{"compound": "WMo5C6", "space_group": "P-6m2", "method": "SevenNet-l3i5 (machine-learned potential)", "remark": "without LO-TO splitting", "highest zone-center phonon [cm⁻¹]": 702}
{"compound": "Au2Ca4PSb", "space_group": "P2/m, #10", "method": "PET-OMat-S (machine-learned potential)", "bulk modulus [GPa]": 48}
{"compound": "HfNiRuSc", "space_group": "F-43m, #216", "method": "DFT-LDA", "volume [Å³ per atom]": 15.4}
{"compound": "CuHfZr2", "space_group": "P4/mmm, #123", "method": "PET-OMat-S (machine-learned potential)", "lowest optical phonon at the zone centre (negative if imaginary) [cm⁻¹]": 96.23}